We ran LAK on r2SCAN geometries on an O atom (bonded to 2 In and 1 Ga; to 2 In, 1 Ga and 1 Zn without the defect; 2.59 Å from the defect) at an O vacancy holding one H (charge -1; as H on metal; the missing O was bonded to 1 In, 2 Ga and 1 Zn; nearest metals Zn at 1.8 Å, Ga at 2.2 Å, Ga at 2.4 Å, In at 2.5 Å and Ga at 2.9 Å) in amorphous InGaZnO4 (remark: such values missed their lab check; a learned potential made the glass; it may ionize in a larger cell; metals trap two of the electrons, and in HSE06 such forms are almost never as stable as charge +1; includes a lasting rearrangement of the glass) and found that its C_Q(¹⁷O) is 5.77 MHz.